CH<sub>3</sub>C(C)OH on the (100) surface of iridium was studied in rev-vdW-DF2, where its Bader net charge Q<sub>ads</sub> equals -0.10 e, its change in work function due to adsorption of one adsorbate per 1.19 nm² equals -0.72 eV and its highest harmonic vibrational frequency of the adsorbate equals 3048 1/cm.

Hf on Al's site next to Li on Al's site in wurtzite AlN in P63mc (charge +1, spin 1, about Cs symmetry, nucleus: N with 4 Al at 1.87 to 1.90 Å, 2.91 Å from the atom with the most spin, mean of 2 alike) was studied in r2SCAN on HSE06 geometries (remark: in a test radical the isotropic part was over 25% off the all-electron value), where its ¹⁴N Fermi contact hyperfine constant equals 2.13 MHz and its nitrogen-14 anisotropic hyperfine parameter (A∥ − a)/2 equals 1.54 MHz.

Within harmonic transition-state theory on rev-vdW-DF2, the reaction NH3* + O* → NH2* + OH* on Al/Ru-terminated RuAl(110) (remark: this method missed its lab check on barriers; the barrier may be too low, as DFT didn't follow the whole path) is found to have a log10(k<sub>f</sub>/s⁻¹) at 200 °C, per site at unit coverages of 1.0, a log10(k<sub>f</sub>/s⁻¹) at 300 °C, per site at unit coverages of 2.9, a log10(k<sub>f</sub>/s⁻¹) at 400 °C, per site at unit coverages of 4.3 and a 300 °C reverse rate constant per site at unit coverages, log10(k/s⁻¹) of 6.7.

Within r2SCAN+rVV10, the reaction PH3(g) → PH2* + H* (dissociative adsorption; PH2 goes to the In atom and H to the As atom) at two bonded surface atoms (bare In and bare As) on adsorbate-free InAs(110) (surface cell area 1.57 nm²) (remark: this method missed its lab check on barriers) is found to have a surface reaction barrier from the adsorbed reactant, E<sub>act</sub> of 1.38 eV, a ΔE‡ measured from the infinitely separated reactants of 0.68 eV and an E<sub>a</sub>,rev of 1.15 eV.

Within r2SCAN meta-GGA, a Zn atom (bonded to 3 O; to 4 O without the defect; 3.87 Å from the defect) at an O vacancy (charge +2; the missing O was bonded to 1 In and 3 Zn; nearest metals Zn at 2.0 Å, Zn at 2.2 Å, Zn at 2.5 Å, In at 2.6 Å and In at 3.3 Å) in amorphous In-Zn-O with In:Zn = 1:5 (remark: not checked against measurements; a learned potential made the glass; without the cell's charged background, about 0.2 eV higher per unit of positive charge; with the core hole its sign may differ) is found to have a Zn 1s binding energy shift without final-state effects, relative to the Zn average in the defect-free film of 0.79 eV and an initial-state zinc 1s core-electron binding energy minus that of the same atom without the defect of 0.51 eV.

Within r2SCAN meta-GGA, interstitial Ar in Ti in P63/mmc (most stable site, Ar next to 6 Ti) is found to have a minimum Ar-Ti distance of 2.33 Å and a d(Ar–nearest ideal Ti site) of 2.05 Å.

Within r2SCAN meta-GGA, the N–Al complex (N<sub>O</sub>–Al<sub>La</sub>) in hexagonal lanthanum oxide in P-3m1, trigonal (charge -1, at a 4-fold site of O, C1 but nearly Cs symmetry, local vibrational mode: the highest of 4, shared by the defect's Al and N) (remark: its lab check passed, but had no case like this) is found to have a harmonic wavenumber ν̃ of 700 1/cm, a ν̃_harm (¹⁴N → ¹⁵N at the defect's N) of 684 1/cm and an ω<sub>harm</sub> (¹⁶O→¹⁸O, one O at 1.84 Å from defect Al) of 699 1/cm.

A Ga atom (bonded to 4 O; 3.59 Å from the defect) at interstitial H (charge +1; as a hydroxyl; nearest metals Ga at 2.5 Å, In at 2.6 Å, In at 2.8 Å, In at 3.1 Å and In at 3.3 Å) in amorphous In-Ga-Zn oxide (In:Ga:Zn = 3:2:1) was studied in r2SCAN meta-GGA (remark: such values missed their lab check; a learned potential made the glass), where its ⁷¹Ga quadrupole coupling constant (C_Q) equals -15.0 MHz and its η (EFG) equals 0.79.

Within r2SCAN meta-GGA, the vacancy–Si complex (V<sub>O</sub>–Si<sub>Hf</sub>) in ordered Hf<sub>0.5</sub>Zr<sub>0.5</sub>O<sub>2</sub> in Pc, monoclinic (on the O sublattice with 2 Hf and 1 Zr neighbours, average bond length 2.11 Å, total magnetization 0 μB for q = 0 and 1 μB for q = -1, in a metastable structure at q = -1) (remark: it has rearranged away from the named sites; this method missed its lab check) is found to have an acceptor ionization energy (0/−) of 4.22 eV and a (0/−) thermodynamic transition level below the conduction band edge of 0.25 eV.

Within transition-state theory with Eckart tunneling on ωB97M-V//ωB97X-D3(BJ), the O-transfer channel of the gas-phase Ru(CH<sub>2</sub>CHCHCH<sub>2</sub>)(CO)<sub>2</sub> + N<sub>2</sub>O reaction leading to RuO(CH<sub>2</sub>CHCHCH<sub>2</sub>)(CO)<sub>2</sub> + N<sub>2</sub> (remark: this method missed its lab check on rates; a far lower saddle may exist) is found to have a decadic logarithm of the reaction rate constant in cm³ per molecule per second at 100 °C in the high-pressure limit of -30.0, a decadic logarithm of the reaction rate constant in cm³ per molecule per second at 200 °C in the high-pressure limit of -26.5, a decadic logarithm of the reaction rate constant in cm³ per molecule per second at 300 °C in the high-pressure limit of -24.2 and a decadic logarithm of the reaction rate constant in cm³ per molecule per second at 400 °C in the high-pressure limit of -22.5.

Within detailed balance with unit sticking on optB88-vdW//rev-vdW-DF2, SiBr<sub>2</sub>I<sub>2</sub> on the Si-terminated ZrSi<sub>2</sub>(021) surface (axes c < a < b) (remark: the same calculation in rev-vdW-DF2 missed its lab check on binding energies; some starts fell apart, so it may be short-lived) is found to have a log10 k<sub>des</sub>(200 °C) in s⁻¹ of 7.5, a log10 k<sub>des</sub>(300 °C) in s⁻¹ of 9.1 and a log10 k<sub>des</sub>(400 °C) in s⁻¹ of 10.2.

Within HSE06 hybrid DFT, the S–Pt complex (S<sub>Si</sub>–Pt<sub>Si</sub>) in c-silicon (charge +1, spin 1/2, about C1 symmetry, nucleus: Si with 1 Pt at 2.33 Å and 3 Si at 2.34 to 2.41 Å, 2.33 Å from the atom with the most spin) (remark: the isotropic part lacks core polarization) is found to have a weakest principal silicon-29 hyperfine coupling of -28.3 MHz, a middle principal silicon-29 HFC value by magnitude of -30.2 MHz and a ²⁹Si principal hyperfine coupling constant of largest magnitude of -51.6 MHz.

Within HSE06 hybrid DFT, Hf<sub>0.5</sub>Zr<sub>0.5</sub>O<sub>2</sub>:La,Mo (12.5 and 6.25 cat%, respectively) in the monoclinic P21/c phase (unstressed, disorder represented by a single Hf<sub>13</sub>Zr<sub>13</sub>La<sub>4</sub>Mo<sub>2</sub>O<sub>64</sub> quasirandom cell) (remark: not checked against measurements; the monoclinic phase is strongly distorted) is found to have a theoretical energy band gap (counting any defect levels) of 3.5 eV.

Within rev-vdW-DF2, inward diffusion of F at the Mo/Si-terminated tetragonal MoSi2(110) surface (the most weakly bound atom of an adsorbed layer of 5.6 F atoms/nm² (3 per cell), with the others left on the surface, from its most stable site on the surface to that 2.15 to 4.3 Å deep) (remark: not checked against measurements; a lower route may have been missed; rough, as the saddle is mainly a motion of other atoms; the saddle leads to a state with a displaced host atom) is found to have a change in the energy barrier on including zero-point energy of 0 eV and an attempt frequency at 300 °C of 1.2e+12 s⁻¹.

The band of the O-H stretch of hydrogen-bonded OH bonded to two Hf (the 3rd highest in wavenumber of 3 such; one mode per cell) at the reacting site after the step O-H* + TiCl4 → O-TiCl3* + HCl on hydroxylated monoclinic HfO2(-111), with 2.3 terminal OH and 2.3 bridging OH per nm² (1.3 nm² cell) was studied in GGA-PBEsol (remark: the product may have lower forms), where its average interatomic distance in the bonds that stretch equals 1.034 Å.

An O atom (bonded to 1 In and 3 Zn; 2.94 Å from the defect) at an O vacancy holding one H (charge +1; as H on metal; the missing O was bonded to 1 In and 3 Zn; nearest metals Zn at 1.7 Å, Zn at 2.0 Å, Zn at 2.3 Å, In at 2.8 Å and In at 3.1 Å) in amorphous In-Zn-O with In:Zn = 1:2 was studied in LAK on r2SCAN geometries (remark: such values missed their lab check; a learned potential made the glass; includes a lasting rearrangement of the glass), where its ¹⁷O C_Q equals -1.53 MHz.